Computed values

- MgBe4Se2S3 in Imm2: r2SCAN+rVV10 energy separation between the highest and second-highest valence bands at the VBM k-point 0.54 eV, smallest separation ΔE_min to the next band for near-edge hole states 0.23 eV, depth of the highest opposite-spin valence state below the valence band maximum 0.00 eV
- red lead (Pb3O4): a calculation of effective masses (r2SCAN on HSE06's structure, without spin-orbit coupling) energy separation between the highest and second-highest valence bands at the VBM k-point 0.00 eV
- BeGaSiN3 in Pna21: a calculation of effective masses (r2SCAN on HSE06's structure, without spin-orbit coupling) energy separation between the highest and second-highest valence bands at the VBM k-point 0.06 eV
- SrO in P6_3/mmc: a calculation of effective masses (r2SCAN on HSE06's structure, without spin-orbit coupling) energy separation between the highest and second-highest valence bands at the VBM k-point 0.26 eV
- BeCN2 in Pna2_1: a calculation of effective masses (r2SCAN on HSE06's structure, without spin-orbit coupling) energy separation between the highest and second-highest valence bands at the VBM k-point 0.27 eV
- ZnGeN2 in P3m1: a calculation of effective masses (r2SCAN on HSE06's structure, without spin-orbit coupling) energy separation between the highest and second-highest valence bands at the VBM k-point 0.65 eV
- Cu18MnIn9Ga7HfO36 in P3m1: r²SCAN energy separation between the highest and second-highest valence bands at the VBM k-point 0.00 eV, smallest separation ΔE_min to the next band for near-edge hole states 0.00 eV, depth of the highest opposite-spin valence state below the valence band maximum 0.27 eV
- Mg8Zn3GaSe12 in Cm: r²SCAN energy separation between the highest and second-highest valence bands at the VBM k-point 1.53 eV, smallest separation ΔE_min to the next band for near-edge hole states 1.41 eV, depth of the highest opposite-spin valence state below the valence band maximum 0.00 eV
- Y2(CN2)3 in R-3c: a calculation of effective masses (r2SCAN on HSE06's structure, without spin-orbit coupling) energy separation between the highest and second-highest valence bands at the VBM k-point 0.06 eV
- SrO2 in I4/mmm: a calculation of effective masses (r2SCAN on HSE06's structure, without spin-orbit coupling) energy separation between the highest and second-highest valence bands at the VBM k-point 0.00 eV
- Cd3B4O9 in Cmm2: a calculation of effective masses (r2SCAN on HSE06's structure, without spin-orbit coupling) energy separation between the highest and second-highest valence bands at the VBM k-point 0.07 eV
- ZnSb2O4 in P42/mbc: a calculation of effective masses (r2SCAN on HSE06's structure, without spin-orbit coupling) energy separation between the highest and second-highest valence bands at the VBM k-point 0.00 eV